Crystal & System & Functional & Remark & Reaction energy of filling the O vacancy (negative if favourable) (from ½N2, charge 0 when empty and -1 when filled, Fermi level at the conduction band minimum) [eV] & Reaction energy of filling the O vacancy (negative if favourable) (from ½N2, charge +2 when empty and -1 when filled, Fermi level at the conduction band minimum) [eV] \\
\hline
N on O's site in amorphous InGaZnO4 & at an O site originally bonded to Ga at 1.81 Å, Zn at 2.00 Å, In at 2.10 Å & hybrid DFT (HSE06) & a learned potential made the glass; not checked against measurements, and a related check on crystals missed; one site in one model & 0.75 & 0.74 \\